{"formula": "YInN2", "sg": "P4/mmm", "case": "on the lattice of YScN2", "xc": "DFT-PBEsol", "elastic stiffness coefficient c44 [GPa]": 113.0}
{"formula": "Al₄P₂AsSb", "sg": "P4̄2m", "xc": "PET-OMAD-S (machine-learned potential)", "elastic stiffness coefficient c44 [GPa]": 45.95, "ν (Hill average)": 0.280, "Vickers hardness predicted by an empirical model [GPa]": 5.398, "polycrystalline P-wave velocity [km s⁻¹]": 5.952, "shear sound speed (polycrystalline) [km s⁻¹]": 3.289, "Debye temperature ΘD from the average sound velocity [K]": 383.5}
{"formula": "NaLiBa₂As₂", "sg": "P6̄2m", "xc": "PET-OMat-S (machine-learned potential)", "elastic stiffness coefficient c44 [GPa]": 24.11}
{"formula": "ZnHgTe₂", "sg": "P3m1", "xc": "DFT-PBEsol", "elastic stiffness coefficient c44 [GPa]": 14.73, "ν (Hill average)": 0.329, "polycrystalline P-wave velocity [km s⁻¹]": 3.114, "shear sound speed (polycrystalline) [km s⁻¹]": 1.571, "Debye temperature ΘD from the average sound velocity [K]": 166.6}
{"formula": "CeAsO", "sg": "P4/nmm", "xc": "MACE-MPA-0 (machine-learned potential)", "elastic stiffness coefficient c44 [GPa]": 54.49, "ν (Hill average)": 0.220, "polycrystalline P-wave velocity [km s⁻¹]": 4.830, "shear sound speed (polycrystalline) [km s⁻¹]": 2.893, "Debye temperature ΘD from the average sound velocity [K]": 365.8}
{"formula": "YVCu₂Si₄", "sg": "P4mm", "xc": "PET-MAD-S 1.6 (machine-learned potential)", "elastic stiffness coefficient c44 [GPa]": 100.2}
{"formula": "Ti₂NbN₃", "sg": "P3̄m1", "xc": "PET-MAD-S 1.6 (machine-learned potential)", "elastic stiffness coefficient c44 [GPa]": 183.8, "ν (Hill average)": 0.281, "polycrystalline P-wave velocity [km s⁻¹]": 8.281, "shear sound speed (polycrystalline) [km s⁻¹]": 4.568, "Debye temperature ΘD from the average sound velocity [K]": 705.1}
{"formula": "HfRuSi", "sg": "F-43m", "xc": "DFT-PBEsol", "elastic stiffness coefficient c44 [GPa]": 33.31, "ν (Hill average)": 0.398, "polycrystalline P-wave velocity [km s⁻¹]": 4.743, "shear sound speed (polycrystalline) [km s⁻¹]": 1.949, "Debye temperature ΘD from the average sound velocity [K]": 251.8}
{"formula": "Co₁₀NiIr", "sg": "P3m1", "xc": "PET-OMat-S (machine-learned potential)", "elastic stiffness coefficient c44 [GPa]": 82.87, "ν (Hill average)": 0.259, "polycrystalline P-wave velocity [km s⁻¹]": 5.452, "shear sound speed (polycrystalline) [km s⁻¹]": 3.107, "Debye temperature ΘD from the average sound velocity [K]": 458.3}
{"formula": "Al₄TeSeS₂", "sg": "P3m1", "xc": "PET-MAD-S 1.6+D3(BJ) (machine-learned potential)", "elastic stiffness coefficient c44 [GPa]": 8.16}
{"formula": "LiIrAl₂", "sg": "Fm3̄m", "xc": "DFT-PBEsol", "elastic stiffness coefficient c44 [GPa]": 111.3, "intraband plasma frequency ωp (isotropic average) [eV]": 7.076, "ρ × λ (directional average) [10⁻¹⁶ Ω m²]": 8.449, "ν (Hill average)": 0.299, "polycrystalline P-wave velocity [km s⁻¹]": 5.499, "shear sound speed (polycrystalline) [km s⁻¹]": 2.946}
{"formula": "InGaAlSb₃", "sg": "P6₃mc", "xc": "DFT-PBEsol", "elastic stiffness coefficient c44 [GPa]": 20.02, "ν (Hill average)": 0.284, "Vickers hardness predicted by an empirical model [GPa]": 3.659, "polycrystalline P-wave velocity [km s⁻¹]": 3.933, "shear sound speed (polycrystalline) [km s⁻¹]": 2.161, "Debye temperature ΘD from the average sound velocity [K]": 228.9}